Calculated properties

According to r2SCAN, Mn2Co3Ni5 (space group P4/mmm, tetragonal) has a magnetic moment of 1.58 μB/atom.
According to HSE06, Fe6PtPd (space group C2/m, monoclinic) (C2/m ordering) has a magnetic moment of 2.40 μB/atom.
According to rev-vdW-DF2, CrSb2Se6 (space group R3) has a magnetic moment of 0.23 μB/atom.
At the r2SCAN level, D023 MnPd3 (under biaxial strain of +1% in the (100) plane) shows a magnetic moment of 1.25 μB/atom.